Simulation summary

Crystal & Space group & System & Theory & Remark & ⁹¹Zr isotropic hyperfine coupling constant [MHz] \\
\hline
monoclinic ZrO2 & P21/c & C on O's site next to Ti on Zr's site, charge -1, spin 1/2, on the O site with 4 Zr at a mean 2.21 Å, about C1 symmetry, nucleus: Zr with 6 O at 2.04 to 2.32 Å and 1 C at 2.26 Å, 2.26 Å from the atom with the most spin & r2SCAN on HSE06 geometries & hardly checked against measurements for such a metal; this charge is never the stable one; the isotropic part is numerically unsure by about 3 MHz; the isotropic part lacks core polarization; in a test radical the isotropic part was over 25% off the all-electron value & -21.1 \\